DFT results

crystal & symmetry & method & electronic density of states near the Fermi level (within about 0.4 eV) [states/eV per atom] \\
\hline
tetragonal Au1 Ca2 Ga1 & P4/mmm & SCAN+rVV10 & 0.543 \\